Simulation summary

Task: estimate the transition-state theory on r²SCAN+rVV10 result for the reaction O-H* + MoOF4 → O-MoOF3* + HF at a full inhibitor layer of (dimethylamino)trimethylsilane (bound by SiMe3(NMe2) + H* → SiC3H9* + C2H7N; 2.8 per nm²) on amorphous SiO2 with 4.1 OH per nm² (1.45 nm² cell, gas at 10 Pa) (remark: not checked against measurements; an unconfirmed saddle; one patch of a glass that a learned potential made; the slab has a lower form; with estimated vibrations).
Answer: log10 of the net rate per site in s⁻¹, ignoring competing reactions (250 °C) -9.6, log10 of the net rate per site in s⁻¹, ignoring competing reactions (400 °C) -7.8 and log10 of the net rate per site in s⁻¹, ignoring competing reactions (550 °C) -6.6

Task: estimate the transition-state theory on optB88-vdW//r²SCAN+rVV10 result for the reaction N-H* + MoO2Cl2 → N-MoO2Cl* + HCl at a full inhibitor layer of butanoic acid (bound by nPrCOOH + NH2* → C4H7O2* + NH3; 4.3 per nm²) on a-Si$_3$N$_4$ with 4.3 NH$_2$/nm² and 4.3 NH/nm² (supercell area 1.16 nm², p$_{gas}$ = 10 Pa) (remark: not checked against measurements; its edge-sharing tetrahedra may be unusually reactive; one patch of a glass that a learned potential made; the slab has a lower form; with estimated vibrations).
Answer: log10 of the net rate per site in s⁻¹, ignoring competing reactions (250 °C) -5.2, log10 of the net rate per site in s⁻¹, ignoring competing reactions (400 °C) -4.1 and log10 of the net rate per site in s⁻¹, ignoring competing reactions (550 °C) -3.4